How well do first-principles methods describe Ag5Zn8 (I-43m)?

Lattice constant a. Calculations give 9.227 Å with PBEsol. Measurements give 9.351 Å (D8_2) and 9.341 Å (gamma-brass type (D8_2)).